{"compound": "rhombohedral Mg3AsP", "space_group": "R-3, No. 148", "method": "r2SCAN+rVV10", "net moment [μB/atom]": 0.0}
{"compound": "PbSe", "space_group": "Cmcm", "method": "DFT-r2SCAN", "remark": "without LO-TO splitting", "top optical phonon [cm-1]": 141}
{"compound": "cubic PtSbTe", "space_group": "P2_13, No. 198", "method": "DFT-r2SCAN", "net moment [μB/atom]": 0.0}
{"compound": "rhombohedral Sb8Te3", "space_group": "R-3m, No. 166", "method": "r2SCAN+rVV10", "plasmonic quality −ε1/ε2 at 633 nm": 0.24, "reflectance at 633 nm [%]": 72}
{"compound": "tetragonal Pt2PdMg2Na", "space_group": "P4/mmm, No. 123", "system": "compare: mixture", "method": "DFT-PBEsol", "band gap in PBEsol [eV]": 0.00}
{"compound": "monoclinic GaCaF5", "space_group": "C2/c, No. 15", "system": "temperature: 300", "method": "Boltzmann equation in PET-MAD, on a structure that the potential relaxed and DFT didn't", "share of the lattice thermal conductivity that is tunnelling between modes at 300 K by the Boltzmann equation in a learned potential [%]": 28, "share of the heat-carrying phonons' scattering that is by four-phonon collisions at 300 K by the Boltzmann equation in a learned potential [%]": 21, "free path beyond which half of the heat is carried at 300 K by the Boltzmann equation in a learned potential [nm]": 2.4}
{"compound": "tetragonal Al4CuLaSi2", "space_group": "P4/mmm, No. 123", "method": "DFT-r2SCAN", "density [g/cm³]": 4.19, "energy above competing phases [meV/atom]": 43, "cohesive energy [eV/atom]": 4.28, "states at Fermi level [per eV per atom]": 0.31}
{"compound": "cubic VBeCsO4", "space_group": "F-43m, No. 216", "method": "DFT-HSE06", "theoretical least direct gap [eV]": 5.12}
{"compound": "hexagonal InTi2C", "space_group": "P6_3/mmc, No. 194", "method": "DFT-PBEsol", "energy of formation [eV/atom]": -0.8}
{"compound": "rhombohedral Ga5Sr5Si3H2", "space_group": "R3m, No. 160", "method": "DFT-PBEsol", "net moment [μB/atom]": 0.0}
{"compound": "inverse perovskite InTb3N", "method": "DFT-PBEsol", "resistivity at 300 K of a square wire 8 nm wide [μΩ cm]": 47.2}
{"compound": "monoclinic SnRb2S2", "space_group": "Pm, No. 6", "method": "r2SCAN+rVV10", "theoretical band gap [eV]": 1.9}
{"compound": "W(PO4)N", "space_group": "Cmc21", "method": "DFT-r2SCAN", "volume [Å³/atom]": 14}
{"compound": "hexagonal BiPdBa", "space_group": "P6_3/mmc, No. 194", "method": "DFT-r2SCAN", "phonon-limited resistivity at 300 K along the best direction [μΩ cm]": 31.70, "ratio of the highest to the lowest resistivity by direction": 26.90, "phonon-limited resistivity at 77 K by Ziman's formula in r2SCAN [μΩ cm]": 10.94, "rise of the phonon-limited resistivity with temperature at 300 K in r2SCAN [% per K]": 0.34, "Drude lifetime of the electrons at 300 K in r2SCAN [fs]": 6.8, "plasma energy in r2SCAN [eV]": 3.93}
{"compound": "Cd3SiO5", "space_group": "R3m", "method": "DFT-r2SCAN", "mean electron mass [m_e]": 0.39}
{"compound": "trigonal CdCs4C16", "space_group": "P-3m1, No. 164", "method": "DFT-PBEsol", "net moment [μB/atom]": 0.0}